Calculated properties

1. Ag2IrGa [P4/nmm, No. 129]: r2SCAN net spin moment 0.00 μB/atom
2. BaNi2SiO6 [P-6c2, No. 188]: r2SCAN+U formation energy -2.08 eV/atom